Computed values

Crystal & Symmetry & Method & Remark & Result \\
\hline
W₂SeSTe₂ & P1, no. 1 & r²SCAN+D3(BJ) & - & orientationally averaged effective hole mass (harmonic average) 1.109 mₑ; maximum phonon frequency at Γ (simulation cell) 376.8 cm^-1; energy of mixing ΔE_mix (reference states: WSeTe and WSTe, both in space group Pm) 2.698 meV atom⁻¹ \\
InGeAsS & P3m1, no. 156 & mBEEF & - & orientationally averaged effective hole mass (harmonic average) 0.352 mₑ \\
Ra₂LaBiO₆ & R-3, no. 148 & DFT (r2SCAN) & doubtful & orientationally averaged effective hole mass (harmonic average) 1.270 mₑ \\
LiScCl₄ & P2/m, no. 10 & TASK & doubtful & orientationally averaged effective hole mass (harmonic average) 2.378 mₑ \\
KRbLi2Cd2O4 & Cm & r²SCAN+D3(BJ) & - & orientationally averaged effective hole mass (harmonic average) 1.070 mₑ \\
CdZn₂Te₃ & P31m, no. 157 & DFT (LDA) & - & orientationally averaged effective hole mass (harmonic average) 0.201 mₑ \\
K₂TeBr₄I₂ & I4/m, no. 87 & DFT (r2SCAN) & - & orientationally averaged effective hole mass (harmonic average) 1.124 mₑ \\
Rb₂CdBr₄ & I4/mmm, no. 139 & DFT-PBEsol & - & orientationally averaged effective hole mass (harmonic average) 0.655 mₑ; G_VRH 6.71 GPa; isotropic Young's modulus in the Voigt–Reuss–Hill (VRH) scheme 17.91 GPa; elastic constant C11 35.40 GPa; elastic constant C12 6.46 GPa \\